First-principles data

a regular Si-Si bond with added O near the interface of SiO2 on relaxed Si0.25Ge0.75(001), 0.7 Å into the Si0.25Ge0.75 from interface 2; HSE06 hybrid DFT (remark: one site in one model; one charge is only metastable; its rebonding leaves an atom further out short of a bond; this method missed its lab check); 0/-1 trap level above the Si0.25Ge0.75 valence band edge 2.57 eV; 0/-2 trap level above the Si0.25Ge0.75 valence band edge 1.71 eV; -1/-2 trap level above the Si0.25Ge0.75 valence band edge 0.85 eV